Task: estimate the transition-state theory on rev-vdW-DF2//r2SCAN+rVV10 result for Mo(C6H6)2 adsorbed on methylated a-SiO2 slab modeling SiOCH, bearing 2.8 Si-CH3 groups and 1.4 OH groups per nm² (surface cell area 1.45 nm²) (remark: not checked against measurements; a structure isn't fully relaxed; one patch of a glass that a learned potential made; the slab may have a lower form).
Answer: Arrhenius activation energy of molecular desorption at 250 °C 0.54 eV, log10(k_des/s⁻¹) for molecular desorption at 150 °C 10.2, log10(k_des/s⁻¹) for molecular desorption at 250 °C 11.4, log10(k_des/s⁻¹) for molecular desorption at 350 °C 12.2 and log10(k_des/s⁻¹) for molecular desorption at 450 °C 12.8